DFT results

Y6RuO12 (space group R-3), H_{i}^0 defect, simulation box of 38 atoms by DFT (PBEsol) -> density of states within about 0.4 eV of the Fermi energy 0.203 states/eV per atom, spin polarization near the Fermi level 92.24 %, net μ_spin per cell 5 μB, largest on-site spin moment 1.387 μB
HfPdSi (space group Pnma), Ta_{Hf} defect, 1 out of 16 by r²SCAN+D3(BJ) -> calculated highest occupied to lowest unoccupied eigenvalue gap 0.000 eV
CoAl (space group P213), (001) surface, 4.5 Å film by DFT (PBEsol) -> density of states within about 0.2 eV of the Fermi energy 0.671 states/eV per atom
Rb2InBiBr4Cl2 (space group P1) by DFT (PBEsol) -> formation energy -1.32 eV per atom
CrPdAu2 (space group P4/mmm), Au_{Cr}^0 defect, 32-atom simulation cell, with respect to the elemental phases by SevenNet-0 (machine-learned potential) -> formation enthalpy -0.32 eV
Mg2TaN3 (space group Cmc2_1), (100) facet, d_slab = 15.2 Å by DFT (r2SCAN) -> calculated lowest direct band-gap energy E_dir 3.453 eV
Mg2Ta2Ir3 (space group R-3m), neutral Ta-on-Mg antisite, 28-atom cell, from the pure elements by r²SCAN+SOC (remark: doubtful: it includes the strain energy of another functional's geometry) -> formation enthalpy 0.50 eV
CaIrAlGa5 (space group P4mm) by SevenNet-0 (machine-learned potential) -> compression modulus 71 GPa
Ca4Pd2N (space group I4/mmm), O_{i}^0 defect, simulation box of 35 atoms by DFT (r2SCAN) -> max. displacement of host atoms 0.430 angstrom
HgZn4S3Se2 (space group Imm2), (100) surface, 7.9 Å film by BLYP+U (remark: doubtful: it includes the strain energy of another functional's geometry) -> surface formation energy 0.23 J/m2
tantalum disilicide (space group P3_112), Ru_{Ta} defect, 1 out of 9 by hybrid DFT (HSE06) -> density of states within about 0.4 eV of the Fermi energy 0.209 states/eV per atom
ZnN6 (space group C2), Ge_{N} defect (site 6 of 8), 1 out of 48 by DFT (r2SCAN) (remark: doubtful) -> calculated largest eigenvalue gap in the neighborhood of the Fermi level 1.343 eV
CdZn2STe2 (space group P3m1), (11-20) facet, d_slab = 4.2 Å by HSE12 -> calculated energy band gap 3.43 eV
Ge2Bi3SbTe8 (space group Pm) by MACE-MPA-0 (machine-learned potential) (remark: doubtful: it includes the strain energy of another functional's geometry) -> formation energy -0.20 eV per atom
VCo3 (space group Pm-3m) by OFR2 -> calculated energy band gap 0.00 eV
InAl2P3 (space group P3m1), neutral Al vacancy (site 1 of 4), 48-atom cell by DFT (PBEsol) (remark: doubtful: the moment doesn't fit the electron count, so bands are partly filled on this k-mesh) -> net μ_spin per cell 1.21 μB, largest on-site spin moment 0.315 μB
Bi8Te3 (space group R-3m), Sn_{Bi} defect (site 1 of 4), 12.5% Sn substitution by rVV10 -> calculated highest occupied to lowest unoccupied eigenvalue gap 0.000 eV
AgCu (space group P4/nmm), (100) surface, 4.3 Å film by DFT (r2SCAN) -> calculated energy band gap 0.00 eV
Rh4Al9In3 (space group P1) by DFT (PBEsol) -> V/N 16.8 Å3/atom
La6Al2O (space group Fm-3m), La_{i}^0 defect, 36-atom simulation cell, with respect to the elemental phases by DFT (r2SCAN) (remark: doubtful) -> formation enthalpy 1.63 eV
GaAl4PSb4 (space group Cm), neutral Al vacancy (next to 4 Sb), 30-atom cell by hybrid DFT (HSE06) -> calculated largest eigenvalue gap in the neighborhood of the Fermi level 0.395 eV, calculated highest occupied to lowest unoccupied eigenvalue gap 0.000 eV
2H-VSe2 (space group P63/mmc), sheet, 1 layer by DFT-LDA -> VBM depth below vacuum 5.91 eV
Heusler NbCo2Al (space group Fm-3m), Cu_{Co} defect, 6.25% Cu substitution by DFT (PBEsol) -> density of states within about 0.4 eV of the Fermi energy 0.529 states/eV per atom, spin polarization near the Fermi level 14.26 %, net μ_spin per cell 13.96 μB, largest on-site spin moment 1.048 μB
BaSrBiCl (space group Cm) by HISS (remark: doubtful) -> conduction-band effective mass 0.25 m0